DFT results

HSE06-D3//r²SCAN+rVV10 gives ClF3/aminated m-HfO2(001) (3.8 μ-NH2 and 3.8 μ-OH per nm²) (adsorbed as the whole molecule, 0.95 per square nanometre) (remark: not checked against measurements; the surface is metastable, as it has a lower form; at best metastable, as a reacted form is lower in r2SCAN+rVV10) an E_ad (negative values indicate attraction to the surface) of -0.52 eV.
rev-vdW-DF2//r²SCAN+rVV10 gives the etch step (*O)SiF3 + CF3(g) → *O• + SiF3(CF3)(g) (CF3• breaking the last Si-O back bond, from the Si side; once the site has reacted with 2 HF) on amorphous SiO2 with 4.1 F per nm² (at a site where one Si atom starts bonded to F at 1.56, F at 1.57, F at 1.57, O at 1.60 Å, 1.45 nm² cell) (remark: r2SCAN+rVV10 missed its lab check on barriers; a lower path may exist; one patch of a glass that a learned potential made; one site of one small amorphous model; semilocal DFT tends to lower or remove radicals' barriers; the surface is metastable, as it has a lower form) an E_a from the adsorbed state of 2.69 eV and an apparent activation barrier relative to the separated reactants of 2.54 eV.